DD-PBE0 on HSE06 geometries predicts that the Hf-F pair (Hf<sub>Al</sub>–F<sub>O</sub>) in sapphire (aluminium oxide) (charge +1, spin 1/2, about C1 symmetry) has a total spin-up minus spin-down population of the Al atoms of 0.14 electrons, a total spin-up minus spin-down population of the F atoms of 0.10 electrons, a total spin-up minus spin-down population of the Hf atoms of 0.54 electrons and a total spin-up minus spin-down population of the O atoms of 0.21 electrons.